Simulation summary

With LAK with a full core hole on r2SCAN geometries, we obtain for an O atom (of a hydroxyl; neighbours Zn at 2.09 Å (which has 4 O), Ga at 2.11 Å (5 O), In at 2.15 Å (5 O); H at 0.993 Å; 0.99 Å from the defect) at interstitial H (charge +1; as a hydroxyl; nearest metals Zn at 2.5 Å, In at 2.6 Å, Zn at 2.6 Å, Ga at 2.7 Å and Zn at 2.9 Å) in reduced-density amorphous InGaZnO$_{4}$ (ρ = 5.53 g cm⁻³) (1 eV broadening, energy scale calibrated to ZnO's measured peak) (remark: such values missed their lab check; a learned potential made the glass; the structure isn't a minimum in HSE06; includes a lasting rearrangement of the glass) an O K-edge absorption onset at a cross section of 0.25 Mb of 533.40 eV, an O K-edge absorption centroid position in the 528–548 eV window of 539.53 eV, an O K-edge XAS peak position (1st of 2 peaks) of 538.1 eV and an O K-edge NEXAFS peak energy (2nd peak out of 2) of 541.5 eV.